Simulation summary

Formula  Space group  System  Functional  ΔE_f [eV per atom]  experimental value
Co2RbO4  Cc  -  r2SCAN+U  -1.18  -
Lu4O5S  C2/m  -  DFT-r2SCAN  -3.59  -
MgLiKSe2  I-4m2  -  r2SCAN+rVV10  -1.47  -
Al(OH)F2  C2  -  DFT-r2SCAN  -2.92  -
La2WH6  Fm-3m  -  r2SCANh  -0.51  -
V2CaO4  Fddd  -  r2SCAN+U  -2.73  -
hexagonal ε-NbN  -  -  DFT-PBE  -1.13  NbN (hexagonal): formation enthalpy = -56.8 kcal/mol
La6Mn4P4O7  P-4m2  -  DFT-HSE06  -2.45  -
VGaO4  P-421m  spin polarization neglected  DFT-PBE  -1.98  -
Cd2Rb10O7  R-3  -  DFT-r2SCAN  -1.10  -
Pt2Sb  I4/mcm  -  DFT-r2SCAN  -0.20  -
GaTa3C  Pm-3m  spin polarization neglected  DFT-r2SCAN  -0.07  -
N5S5Cl  C2/c  -  r2SCAN+D4  0.45  -
RbSbAs  C2/m  spin polarization neglected  r2SCAN+rVV10  -0.43  -
BiRb4As3  C2221  -  r2SCAN+rVV10  -0.54  -
IrCr3N  P-4m2  -  DFT-PBEsol  -0.39  -
KCr5Se8  P2/m  -  DFT-r2SCAN  -0.93  -
Ba3AsAt3  Pmmm  -  DFT-r2SCAN  -1.70  -
CrSr2GeO6  P4/mmm  -  r2SCAN+U  -2.58  -
Ni2K3Cl2F5  I4/mmm  -  r2SCAN+U  -2.42  -
Ge2As2Te5  P-3m1  -  r2SCAN+D4  -0.01  -
MnRuOCl4  C2/m  -  r2SCAN+U  -1.15  -
Ca2CrRuO6  P21/m  -  r2SCAN+U  -2.46  -
ClOF3  Cm  -  DFT-r2SCAN  -0.51  -